[r²SCAN] Ti6Mg22O27 in P2/m: ε_elec from r2SCAN = 4.26
[r²SCAN] Be3LaH9 in C2221: ε_elec from r2SCAN = 3.51
[r²SCAN] Bi4TeSe5 in P-3m1: ε_elec from r2SCAN = 15.08
[r²SCAN] CsAlW2O8 in R-3m: ε_elec from r2SCAN = 2.55
[r²SCAN] GaIn3N4 in Pmn21: ε_elec from r2SCAN = 7.90
[r²SCAN] HgRb2F4 in Cmce: ε_elec from r2SCAN = 2.39
[r²SCAN] ZnDyAsO in R-3m: ε_elec from r2SCAN = 8.27
[r²SCAN] Sc2Al2Si11C11O6 in P3m1: ε_elec from r2SCAN = 5.53